Simulation summary

* Bi2Se3 (space group P321): vdW-DF3-opt2 interlayer sliding barrier 0.84 meV Å⁻², sliding barrier ΔE_slide (larger value if there are two inequivalent gaps) 0.86 meV Å⁻²
* ZnNiP2S6 (space group P2/m): r²SCAN+rVV10 interlayer sliding barrier 1.24 meV Å⁻²
* TaS2 (space group P-6c2): optB88-vdW interlayer sliding barrier 0.18 meV Å⁻², sliding barrier ΔE_slide (larger value if there are two inequivalent gaps) 0.18 meV Å⁻²
* Ba2CaCu2Si2 (space group R-3m): rev-vdW-DF2 interlayer sliding barrier 0.40 meV Å⁻², sliding barrier ΔE_slide (larger value if there are two inequivalent gaps) 0.40 meV Å⁻²
* Cs2La2AsS2 (space group R-3m): optB86b-vdW interlayer sliding barrier 0.00 meV Å⁻², sliding barrier ΔE_slide (larger value if there are two inequivalent gaps) 0.00 meV Å⁻²
* BiGeTe3 (space group Cmc2_1): r²SCAN+rVV10 interlayer sliding barrier 1.59 meV Å⁻², sliding barrier ΔE_slide (larger value if there are two inequivalent gaps) 1.59 meV Å⁻²
* CuBi (space group Pmma): r²SCAN+rVV10 interlayer sliding barrier 2.54 meV Å⁻², sliding barrier ΔE_slide (larger value if there are two inequivalent gaps) 2.54 meV Å⁻²
* GaSiS (space group R-3m): r²SCAN+rVV10 interlayer sliding barrier 1.70 meV Å⁻²
* CoO2 (space group P-3c1): r²SCAN+U+rVV10 interlayer sliding barrier 0.16 meV Å⁻², sliding barrier ΔE_slide (larger value if there are two inequivalent gaps) 0.16 meV Å⁻²
* PbSnS2 (space group Cm): vdW-DF3-opt2 interlayer sliding barrier 3.10 meV Å⁻²
* 2H-MoTe2: r²SCAN+D4 interlayer sliding barrier 3.28 meV Å⁻², sliding barrier ΔE_slide (larger value if there are two inequivalent gaps) 3.28 meV Å⁻²
* B3C26N3 (space group R3m): r²SCAN+D4 interlayer sliding barrier 0.74 meV Å⁻², sliding barrier ΔE_slide (larger value if there are two inequivalent gaps) 0.74 meV Å⁻²